DFT results

Task: estimate the PBEsol result for Zr3GeO8 (space group Pmm2).
Answer: formation energy from the elements -3.00 eV atom⁻¹